Calculations on the (001) surface of Tb5Pd2Sb (I4/mcm) with RPBE (remark: on the Sb side of (001), with the saddle 0.29 eV below the gas) yield a RPBE energy barrier for dissociative chemisorption of H₂S(g) of 0.00 eV.